Within HSE06, tetragonal TaV2Co5 [I4/mmm] (remark: doubtful: it includes the strain energy of another functional's geometry) is found to have a heat of formation of 0.3 eV per atom.